a-GaZnO (Ga:Zn = 1:5), Zn atom (bonded to 4 O; to 5 O without the defect; 3.94 Å from the defect) at an O vacancy holding one H (charge +1; as H on metal; the missing O was bonded to 2 Ga and 1 Zn; nearest metals Ga at 1.7 Å, Zn at 2.0 Å, Ga at 2.9 Å, Zn at 3.1 Å and Ga at 3.4 Å) by LAK on r²SCAN geometries (remark: such values missed their lab check; a learned potential made the glass) -> ⁶⁷Zn quadrupole coupling C_Q (eQV_zz/h) -23.6 MHz
gaseous SnH2Et2, name: diethyldihydridotin by G0W0@ωB97X-D3(BJ)//ωB97X-D3(BJ) -> vertical ionization energy from occupied level 1 (counted from the HOMO, degenerate levels as one) 9.7 eV
m-HfO2, vanadium replacing Hf, charge 0, spin 1/2, about C1 symmetry, nucleus: O with 3 Hf at 2.14 to 2.25 Å and 1 V at 2.18 Å, 2.18 Å from the atom with the most spin by r²SCAN on HSE06 geometries (remark: in a test radical the isotropic part was over 25% off the all-electron value) -> ¹⁷O hyperfine coupling (A_xx + A_yy + A_zz)/3 0.81 MHz, ¹⁷O anisotropic hfi parameter (A∥ − a)/2 -2.78 MHz
2×1 Si(001) surface (clean except at the reaction site), band of the Si-Cl stretch of Cl bonded to Si (one mode per cell) at the reacting site before the step Cl* + H* → HCl(g) (at neighbouring atoms of two dimers in one row (Si-Cl and Ge-H)), 2.4 nm² surface cell by r²SCAN+rVV10 (remark: not checked against measurements) -> IR band intensity per simulation cell (electric field along the surface normal) 26 km/mol
inward diffusion of N at the stepped Ir(211) surface, the most weakly bound atom of an adsorbed layer of 9.6 N atoms/nm² (7 per cell), with the others left on the surface, from its most stable site on the surface to that up to 2.15 Å deep by BEEF-vdW + harmonic transition-state theory on rescaled rev-vdW-DF2 geometries and vibrations (remark: not checked against measurements; metastable, as a structure with two adatoms bonded lies lower) -> log₁₀[k(200 °C)/s⁻¹] -3.2, log₁₀[k(300 °C)/s⁻¹] -0.3, log₁₀[k(400 °C)/s⁻¹] 1.6
CoFe (space group Pm-3m), in tension along [110], other stresses relaxed by PBEsol -> tensile modulus at low strain 273 GPa
AlN, Y_Al defect, charge +1, spin 1/2, about Cs symmetry, nucleus: Al with 4 N at 1.85 to 1.91 Å, 1.91 Å from the atom with the most spin, mean of 2 alike by HSE06 -> ²⁷Al quadrupolar coupling constant 7.86 MHz, EFG asymmetry (V_xx − V_yy)/V_zz 0.65, net spin within the atom's Voronoi cell -0.006 electrons, s-orbital spin population in the atom's PAW sphere -0.003 electrons, spin-up minus spin-down p occupation in the atom's PAW sphere -0.005 electrons, integrated d spin density inside the atomic PAW sphere 0.003 electrons
bare θ-TaN(0001), ending in Ta, surface Ta atom (bonded to H and 3 N, and to C and Si of the adsorbate; 0.1 Å above the adsorbate-free surface's top heavy atom) beside reacted SiMe2(NMe2)2 (split into C4H12NSi (on Ta) and C2H6N (on Ta)), θ = 1.12 nm⁻² by RPBE ΔSCF on r²SCAN+rVV10 geometries (remark: its lab check passed, but had no case like this; the surface is metastable, as it has a lower form; its calibration, in a metal, may not carry over; other products may be lower) -> Ta 4f7/2 core-level binding energy relative to E_F (calibrated against one experimental peak) 22.68 eV
hydroxylated α-Al2O3(1-102) substrate with 4.1 × 10¹⁴ terminal and 4.1 × 10¹⁴ bridging OH groups per cm², C atom (bonded to 3 H and C) of intact adsorbed acetic acid, θ = 0.82 nm⁻² by PBEsol ΔSCF on r²SCAN+rVV10 geometries (remark: a bond of the surface opens) -> C 1s core ionization energy (relative to the vacuum level of the surface with no adsorbate, calibrated using one experimental peak) 289.96 eV
wurtzite-type AlN with strontium substituted on 8.33% and silicon on 8.33% of the cation sites, stress-free, Al40Sr4Si4N48 SQS supercell, one configuration by HSE06 on r²SCAN+rVV10 geometries (remark: this method missed its lab check) -> calculated band gap (counting any defect levels) 4.1 eV
cubic Mo (space group Im-3m), Rh_Mo at a ⟨100⟩-type edge dislocation, ⟨100⟩(011) slip system, dislocation line along ⟨011⟩, one defect every 8.9 Å along the dislocation by PBEsol -> nearest-neighbor distance of Rh in the bulk 2.74 Å, Lowdin charge of Rh, bulk 0.17 e
substitutional Ga on an Hf site near the amorphous HfO2/amorphous In3GaZn2O8 interface, 1.2 Å deep in the a-HfO2 layer measured from interface 2, bonded to 6 O by HSE06 (remark: one site in one model) -> net spin moment of the cell at charge 0 1 μB, d_min of the Ga atom (bond to O, q = 0) 1.894 Å, IAO-based partial atomic charge on Ga at total charge 0 1.00 e, Hirshfeld spin moment of the O atom carrying the most spin, charge state 0 0.66 μB
α-In2Se3-type monolayer of In2S2Se (S-In-S-In-Se from the bottom), AbBaC-stacked polar form on the polar form's lattice, the polar form being the one with its fourfold metal below by r2SCAN (remark: not checked against measurements) -> E − E_polar 4.89 meV per 5-atom cell
sinoite (Si2N2O), vanadium replacing Si, charge state -2, total spin 3/2, approximate point group C1 by DD-PBE0 on HSE06 geometries -> integrated spin density summed over all N sites 0.20 electrons, integrated spin density summed over all O sites 0.07 electrons, integrated spin density summed over all Si sites 0.09 electrons, integrated spin density summed over all V sites 2.64 electrons
amorphous phase of In-Ga-Zn-O with 5:1:3 cation stoichiometry, O atom (bonded to 2 In and 2 Zn; 2.43 Å from the defect) at interstitial H (charge +1; as a hydroxyl; nearest metals Zn at 2.4 Å, Ga at 2.4 Å, In at 2.4 Å, In at 2.5 Å and Zn at 2.6 Å) by r2SCAN (remark: not checked against measurements; a learned potential made the glass; without the cell's charged background, about 0.2 eV higher per unit of positive charge; with the core hole its sign may differ) -> O 1s XPS binding energy shift (initial-state approximation) referenced to the mean of all O sites in the defect-free film 0.00 eV, defect-induced initial-state shift in the O 1s binding energy of the same atom 0.12 eV
amorphous In-Ga-Zn oxide (In:Ga:Zn = 2:3:1), O atom (neighbours Ga at 1.82 Å (which has 4 O), Ga at 1.87 Å (4 O), Ga at 2.00 Å (4 O); 2.47 Å from the defect) at an O vacancy holding one H (charge -1; as H on metal; the missing O was bonded to 1 In, 2 Ga and 1 Zn; nearest metals In at 1.6 Å, Ga at 2.0 Å, Ga at 2.1 Å, Zn at 2.7 Å and Ga at 3.5 Å) by r2SCAN (remark: not checked against measurements; a learned potential made the glass; it may ionize in a larger cell; metals trap two of the electrons, and in HSE06 such forms are almost never as stable as charge +1; without the cell's charged background, about 0.2 eV higher per unit of positive charge; with the core hole its sign may differ) -> O 1s XPS binding energy shift (initial-state approximation) referenced to the mean of all O sites in the defect-free film 0.19 eV, defect-induced initial-state shift in the O 1s binding energy of the same atom -0.63 eV